{"compound": "Ga2AlPAs2", "space_group": "I-4m2", "method": "PET-MAD-S 1.6 (machine-learned potential)", "volume [Å³/atom]": 22}